[HSE06] Ga on Si's site near the interface of SiO2 on the polar faces of GaN, 2.0 Å into the amorphous SiO2 from interface 2, the N face, (000-1), of GaN against SiO2, at a site bonded to 1 N + 3 O (remark: one site in one model; this method missed its lab check): transition level above valence band of GaN (0/-1) = 1.14 eV, transition level below conduction band of GaN (0/-1) = 2.07 eV, transition level above valence band of amorphous SiO2 (0/-1) = 2.18 eV, transition level below conduction band of amorphous SiO2 (0/-1) = 5.29 eV
[rev-vdW-DF2] reaction Ru(dmbd)(CO)3* + O* → Ru(CO)3* + CH3C(CH2)C(CH3)CH2O* on Ru(10-15) precovered with 5.9 O per nm², 1.69 nm² cell, dmbd: 2,3-dimethylbutadiene (remark: this method missed its lab check on clean surfaces' barriers; the layer rearranges into a higher form than its reference, and a lower one may exist; the search may have missed a lower arrangement of the layer; only an estimate, as no saddle converged): activation barrier from the separately adsorbed reactants = 2.14 eV
[r2SCAN-D4/SMD//B3LYP-D4] Si–N bond cleavage in SiF3-NHCH3 (a cluster model of SiCN) by HF together with H3O⁺ in aqueous solution, reactants plus 3 explicit H2O, preformed etchant complex conc. 1 M, associative mechanism, alt. to lowest path found (remark: this method missed its lab check; ωB97M-V's Si-N barriers are far below those from measured etch rates): Gibbs energy barrier at 25 °C (largest rise from the reactants or any minimum reached first) = 74.2 kJ/mol
[PBEsol] OH-terminated amorphous SiO2 (4.1 OH nm⁻²), band of the rock of CH3 bonded to O (6 modes per cell) at the reacting site after the step O-H* + Si(nPr)(OMe)3 → O-Si(OMe)3* + C3H8, 1.5 nm² surface cell (remark: not checked against measurements; one small patch, and a learned potential made the glass; the product may have lower forms; rough, from few k-points): infrared intensity (per cell, summed over both in-plane directions) = 250 km/mol